Task: estimate the harmonic transition-state theory on RPBE//rev-vdW-DF2 result for the dissociation of SiClI2* into SiI2* and Cl* on Si-terminated hexagonal MoSi2(10-11) (remark: the surface itself rearranges).
Answer: lg(k_fwd/s⁻¹) at 200 °C 7.4, lg(k_fwd/s⁻¹) at 300 °C 8.4, lg(k_fwd/s⁻¹) at 400 °C 9.0 and lg(k_rev/s⁻¹) at 300 °C, site-normalised, unit coverages 3.1

Q: What does r2SCAN on r2SCAN+rVV10 geometries give for a C atom (in CO; bonded to O, and to 3 Cu of the surface) of reacted W(CO)6 (split into C5O5W (on Cu) and CO (on Cu)) on clean (111) surface of copper (1.14 nm⁻² coverage) (remark: other products may be lower)?
A: The ground-state q_Bader(C) is 0.73 e, the Bader atomic charge q(C) in the core-hole final state, hole charge counted is 0.02 e and the adsorbate Bader electron gain in the core-hole state (overstates charge transfer) is 1.17.